DFT results

| formula | space group | system | method | remark | result | experiment |
|---|---|---|---|---|---|---|
| ordered Mg₀.₄Zn₀.₆O | Imm2 | - | PW91 | - | calculated band gap 1.5 eV | Mg0.4Zn0.6O (alloy, wurtzite, P63mc): optical gap = 4.35 eV (film, 298 K, direct-gap plot, excitonic edge, barrier layer, optical transmittance) |
| ordered NaCl₀.₅Br₀.₅ | R3̄m | +2% (101̄0) biaxial strain, out-of-plane dimension fixed | PBE+D3(BJ) | - | energy relative to the unstrained cell 3.316 meV/atom; mean in-plane stress, positive in tension 1.051 GPa | - |
| Ge₂N₂O | Cmc2₁ | - | HSE06@PBE | - | calculated band gap 4.0 eV | - |
| RbPb2I5 | I4/mcm | +2.25% biaxial strain in the (110) plane, other dimensions held | DFT (PBEsol) | - | energy relative to the unstrained cell 4.013 meV/atom; mean in-plane stress, positive in tension 0.710 GPa | - |
| YPbPS | P4/mmm | -1.2% biaxial strain parallel to (001) | DFT (PBE) | without LO-TO splitting | highest zone-center phonon 214 cm-1 | - |
| NaLaSi₄ | Pmmm | - | DFT (LDA) | - | density of states within about 0.2 eV of the Fermi level 0.536 states/eV per atom | - |
| Rb₃Cl₂Br | P6̄m2 | - | HSE06@PBE | - | calculated smallest direct gap 5.351 eV | - |
| LuYO₃ | P3m1 | +2% biaxial strain parallel to (0001) | hybrid DFT (HSE06) | - | calculated smallest direct gap 6.037 eV | - |
| SbTaC2 | P3m1 | - | PET-MAD-S 1.6 (machine-learned potential) | - | elastic constant C11 214.4 GPa; elastic constant C12 134.3 GPa; elastic constant C13 7.67 GPa; elastic constant C33 49.69 GPa; elastic constant C44 -27.51 GPa | - |
| InGaNAs | R3m | - | PET-OMat-S (machine-learned potential) | - | formation energy -0.1 eV/atom | - |
| MgLa₂TiO₆ | R3̄ | - | DFT (PBE) | - | lowest optical phonon at the zone centre (negative if imaginary) -39.93 cm⁻¹; mean electronic relative permittivity 5.215; long-wavelength refractive index (mean over directions) 2.284; birefringence (extraordinary less ordinary index) -0.073 | - |
| Co₄MgGe | P6̄m2 | - | DFT (PBE) | - | volume 12 Å³/atom | - |